Experimentally, NiFeVO4 (spinel, Fd-3m) has a saturation moment per atom of 0.1 μB (0 K). r2SCAN+U predicts that NiFeVO4 (space group P4122) has a largest atom-resolved magnetic moment of 3.72 μ_B, a saturation magnetic polarisation J_s of 0.16 T and an energy gain of the FM state over the most stable alternative spin configuration of -146 meV per magnetic atom.
PBE gives cubic Cs2ReBr6 (space group Fm-3m) a largest atom-resolved magnetic moment of 1.91 μ_B, a saturation magnetic polarisation J_s of 0.00 T and an energy gain of the FM state over the most stable alternative spin configuration of -9 meV per magnetic atom.